First-principles data

oxidised-Co model wurtzite CoO(0001) with 5.7 bridging OH per nm² relative to amorphous SiO2 with 4.1 OH per nm², initial uptake of dicarbonyl(cyclopentadienyl)(ethyl)ruthenium with no inhibitor, precursor at 10 Pa / transition-state theory on r²SCAN+rVV10 (no better than guessing on published processes) (remark: this method missed its lab check on sticking probabilities; first steps on ideal surfaces, not a film's selectivity; one patch of a glass that a learned potential made; the slab has a lower form; this approach missed its lab check on selectivity; uptake on SiO2 is rough) / log10(rate on oxidised Co / rate on SiO2) at 150 °C: -4.7 / log10(rate on oxidised Co / rate on SiO2) at 250 °C: -3.9 / log10(rate on oxidised Co / rate on SiO2) at 350 °C: -3.4